- In2Ga2P3Sb in Amm2: DFT-PBEsol lowest zone-center optical phonon frequency (negative if imaginary) 28.80 cm-1
- cubic Ti3Sn in Pm-3n, No. 223: PBEsol+DMFT largest lasting magnetic moment of any d shell in the paramagnetic regime 0.338 μ_B, largest instantaneous d-shell magnetic moment 1.699 μ_B, ratio of the quasiparticle effective mass to the band mass 1.345
- monoclinic Zn2HgGe3As6 in C2, No. 5: DFT-r2SCAN ρ_calc 5.885 g/cm³, average distance from each atom to its closest neighbor 2.454 Å, lattice parameter a 12.93 Å, unit cell dimension b 5.688 Å, c-axis lattice parameter 8.131 Å, β (conventional cell) 109.5 °
- MgZn3Te4 in P3m1: DFT-r2SCAN (remark: doubtful) c-axis κ_lat at 300 K 9.379 W/m-K
- monoclinic MgCd3Te3S in Cm, No. 8: DFT-PBEsol hole effective mass (harmonic mean over directions) 0.237 m0, arithmetic mean of the Voigt and Reuss shear moduli 14.19 GPa, aggregate Young's modulus Y (VRH) 38.43 GPa, max. Γ phonon freq. (computed cell) 320.2 cm-1, ΔH_mix relative to MgCd3Te4 (I-42m) and MgCd3S4 (I-42m) 16.19 meV per atom, Hill-averaged Poisson ratio 0.354
- tetragonal LaRh2GeP in I4mm, No. 107: PET-OMAD-S (machine-learned potential) elastic stiffness constant C44 80.25 GPa, Hill-averaged Poisson ratio 0.276, longitudinal acoustic velocity (polycrystalline average) 5.034 km/s, transverse sound velocity v_t of the polycrystalline aggregate 2.802 km/s, Debye temperature from elastic constants 359.9 K
- rhombohedral NaRhSe2 in R-3m, No. 166: DFT-PBEsol volume 20.1 Å3/atom
- orthorhombic NaKAuAs in Ama2, No. 40: SCAN+rVV10 average electron effective mass 0.35 m0